Calculated properties

When H replacing O in the TiN(001)/m-ZrO₂(010)/TiN(001) stack with 5.5 additional O per square nanometre (10.0 angstrom from the electrode's outer atomic plane at interface no. 1, inside monoclinic ZrO₂, bonding partners 3 Zr, 9.2×10¹³ per square centimetre) is calculated with LAK (remark: one site in one model), the charge state at the electrode Fermi level is 1 e, the electrons donated by the defect to the electrode (Bader) is 0.37 and the atoms-in-molecules (AIM) net charge on the hydrogen atom is -0.66 e.
When Th at the Σ3 (112)[1-10] symmetric tilt grain boundary in fcc Ir (one solute atom per 0.72 nm²) is calculated with r2SCAN (remark: only its sign was checked against measurements), the free-surface minus interface segregation energy per solute atom (Rice-Wang, negative = embrittling), with the most stable site on either fracture surface is -3.08 eV and the change in work of separation per area, solute in the most favourable surface site on either side of the fracture is -0.68 J/m^2.
When an In atom (bonded to 4 O; to 5 O without the defect; 3.23 Å from the defect) at an O vacancy (charge +2; the missing O was bonded to 1 In, 1 Ga and 1 Zn; nearest metals Zn at 2.3 Å, Zn at 2.8 Å, Ga at 3.0 Å, Ga at 3.0 Å and In at 3.2 Å) in melt-quenched amorphous InGaZnO₄ (quench rate 3 K/ps) is calculated with LAK on r2SCAN geometries (remark: such values missed their lab check, which had only other elements; a learned potential made the glass), the C_Q (e²qQ/h) of ¹¹⁵In is -324 MHz.
When an O atom (bonded to 4 Zn; to 1 In and 3 Zn without the defect; 3.57 Å from the defect) at an O vacancy holding two H (charge +2; as one H on metal and a hydroxyl; the missing O was bonded to 1 In and 3 Zn; nearest metals Zn at 1.9 Å, Zn at 1.9 Å, In at 2.4 Å, Zn at 2.5 Å and Zn at 3.0 Å) in amorphous ternary oxide containing indium and zinc in a mole ratio of 1 to 3 is calculated with HSE06 on r2SCAN geometries (remark: such values missed their lab check; a learned potential made the glass; the sign means little, as η is near 1), the ¹⁷O NMR quadrupolar coupling parameter C_Q is -1.59 MHz.
When gaseous CoBr(CO)3 (name: bromotricarbonylcobalt) is calculated with PBE0-D3(BJ)//ωB97X-D3(BJ) (remark: not checked against measurements), the negative-ion vertical detachment energy is 2.51 eV.
We ran unimolecular rate theory on CCSD(T)//PBE0-D3(BJ) on gaseous WO2Br2 (10 Pa in 100 Pa of N2) (remark: the same calculation in ωB97M-V missed its lab check on main-group rates) and found that its common logarithm of the upper bound to the total one-step unimolecular thermal decomposition rate in s⁻¹ at 100 °C is -36.3, its common logarithm of the upper bound to the total one-step unimolecular thermal decomposition rate in s⁻¹ at 200 °C is -25.5, its common logarithm of the upper bound to the total one-step unimolecular thermal decomposition rate in s⁻¹ at 300 °C is -18.5 and its common logarithm of the upper bound to the total one-step unimolecular thermal decomposition rate in s⁻¹ at 400 °C is -13.8.
When the gas-phase dissociation Sc(OMe)3 → Sc(OMe)2 + OCH3 is calculated with r2SCAN-D4//ωB97X-D3(BJ) (remark: not checked against measurements), the bond cleavage energy at 0 K is 4.68 eV.
We ran PBEsol ΔSCF on r2SCAN+rVV10 geometries on an F atom (in C5HF6O2; bonded to C; F-C 1.34 Å; one of 3 alike) of reacted hexafluoroacetylacetone (enol) (split into C5HF6O2 (on Hf) and H (on O)) on bare monoclinic HfO2(-111) (coverage 0.76 per nm²) (remark: not checked against measurements; other products may be lower) and found that its F 1s BE shift (ref. C-bonded F in Hhfac gas, 1.34 Å from its non-H neighbor) is -0.95 eV.